Calculations on hafnium(IV) oxide (HfO2) (P-3m1, #164) (+5.4% shear strain between [11-20] and [0001]) with PET-OMat-S+D3(BJ) (machine-learned potential) yield a strain energy of 0.988 meV/atom and a shear stress of 0.417 GPa. With DFT-PBEsol, we obtain for CoRuMoNb (Pmmm, #47) (+1.2% biaxial strain in the (001) plane) (remark: doubtful) a strain energy of 3.209 meV/atom. Calculations on Ge7Si3 (R3m, #160) (+1.6% biaxial strain in the (10-10) plane) with Tersoff (force field) yield a strain energy of 6.158 meV/atom and an average in-plane stress (tensile positive) of 2.755 GPa. With rev-vdW-DF2, we obtain for SnGeO2 (P4/nmm) (+4.5% biaxial strain in the (001) plane) a strain energy of 33.05 meV/atom and an average in-plane stress (tensile positive) of 6.979 GPa. With Buckingham (force field), we obtain for rutile TiO2 (P42/mnm) (+3% uniaxial strain along [001]) a strain energy of 9.976 meV/atom and a uniaxial stress (tension positive) of 10.47 GPa. With PET-MAD-S 1.6 (machine-learned potential), we obtain for matlockite-type BaFI (-2.25% uniaxial strain along [110]) (remark: doubtful: it relaxed to a cell whose proportions differ from the given one's by over 8%) a strain energy of 1.820 meV/atom and a uniaxial stress (tension positive) of -0.880 GPa. With PET-OMAD-S (machine-learned potential), we obtain for lithium orthoantimonate (Li3SbO4) (I4/mmm, #139) (+2.4% biaxial strain in the (001) plane) a strain energy of 9.753 meV/atom and an average in-plane stress (tensile positive) of 6.623 GPa. Calculations on TaLaBa2O6 (R-3, #148) (+3% biaxial strain in the (0001) plane) with DFT-PBE yield a strain energy of 18.90 meV/atom and an average in-plane stress (tensile positive) of 6.017 GPa. With DFT-PBE, we obtain for zinc blende indium mononitride (-1.5% biaxial strain in the (001) plane) a strain energy of 3.142 meV/atom and an average in-plane stress (tensile positive) of -2.053 GPa. With DFT-PBE, we obtain for PtSi2C2Sn (Imm2, #44) (-1% uniaxial strain along [100]) a strain energy of 1.316 meV/atom and a uniaxial stress (tension positive) of -2.960 GPa. Calculations on SnSiO4 (Pc, #7) (+3% uniaxial strain along [010], other dimensions held) with PET-MAD-S 1.6 (machine-learned potential) yield a strain energy of 1.240 meV/atom and a uniaxial stress (tension positive) of 0.863 GPa. Calculations on Hf2TiSnS8 (Cm) (-1.5% biaxial strain in the (100) plane) with MACE-MPA-0+D3(BJ) (machine-learned potential) yield a strain energy of 5.195 meV/atom and an average in-plane stress (tensile positive) of -2.691 GPa. With PET-OMat-S (machine-learned potential), we obtain for wolframite-type scandium orthotantalate (-1.5% uniaxial strain along [100], other dimensions held) a strain energy of 2.256 meV/atom and a uniaxial stress (tension positive) of -4.028 GPa. With DFT-PBEsol, we obtain for ZnHgSSe (R3m, #160) (-3.6% uniaxial strain along [0001]) a strain energy of 7.999 meV/atom and a uniaxial stress (tension positive) of -2.834 GPa. Calculations on aluminium nitride (AlN) (+1.5% biaxial strain in the (0001) plane) with MEAM (force field) yield a strain energy of 4.934 meV/atom and an average in-plane stress (tensile positive) of 4.763 GPa. Calculations on Sr2HfTiO6 (Amm2) (-4.5% uniaxial strain along [010]) with MACE-MPA-0 (machine-learned potential) yield a strain energy of 20.39 meV/atom and a uniaxial stress (tension positive) of -11.07 GPa. Calculations on Ga2AlSb3 (P3m1) (+1.6% biaxial strain in the (0001) plane) with PET-OMAD-S (machine-learned potential) yield a strain energy of 4.822 meV/atom and an average in-plane stress (tensile positive) of 1.667 GPa. Calculations on 14H-carborundum (-0.75% biaxial strain in the (10-10) plane) with PET-OMat-S (machine-learned potential) yield a strain energy of 2.036 meV/atom and an average in-plane stress (tensile positive) of -4.155 GPa. With DFT-PBE, we obtain for Sn2Cu2AuAg3 (Amm2, #38) (-1.5% biaxial strain in the (001) plane) (remark: doubtful) a strain energy of 1.707 meV/atom. Calculations on Co3RuSi8 (Cmmm, #65) (-2.25% biaxial strain in the (001) plane) with DFT-PBEsol (remark: doubtful) yield a strain energy of 11.51 meV/atom. With PET-OMat-S (machine-learned potential), we obtain for rock salt sodium bromide (Fm-3m, #225) (+4.5% biaxial strain in the (001) plane, other dimensions held) a strain energy of 13.49 meV/atom and an average in-plane stress (tensile positive) of 1.540 GPa. With MACE-MPA-0+D3(BJ) (machine-learned potential), we obtain for SnGeSi2O8 (Cmm2, #35) (+1.2% uniaxial strain along [100]) a strain energy of 1.808 meV/atom and a uniaxial stress (tension positive) of 5.104 GPa. With DFT-PBEsol, we obtain for a sheet of Bi2Te3 (+1% biaxial strain in its plane) a strain energy of 1.391 meV/atom and an average in-plane stress (tensile positive) of 0.687 N/m. With CHGNet 0.3.0+D3(BJ) (machine-learned potential), we obtain for Hg2GeSe4 (I-4, #82) (+1% biaxial strain in the (100) plane) a strain energy of 0.399 meV/atom and an average in-plane stress (tensile positive) of 0.221 GPa.